With r2SCAN-D4//ωB97X-D3(BJ), we obtain for the gas-phase dissociative electron attachment e⁻ + Si(O)Me2 → Si(O)Me + CH3⁻ (remark: not checked against measurements) a thermochemical threshold energy at 0 K of 3.47 eV.
With RPBE on rescaled rev-vdW-DF2 geometries, we obtain for a tetragonal MoSi2(112) slab with one atom of its terminating Si plane replaced by Ta (remark: the same calculation in rev-vdW-DF2 missed its lab check on pure metals) a substitution energy (Ta taken from solid Ta, Si returned to solid Si) of 1.36 eV and a segregation energy (from the like site 4.4 Å deep, negative if this site is favored) of -0.20 eV.